Al2SSe2 in Imm2, (100) surface, 11.4 Å film
functional: SCAN
theoretical smallest direct gap: 2.895 eV